| crystal | case | method | shortest bond from adsorbate O to surface Pd [Å] |
|---|---|---|---|
| atomic O adsorbed on bare Pd(111) | coverage 0.95 per nm² | RPBE | 2.00 |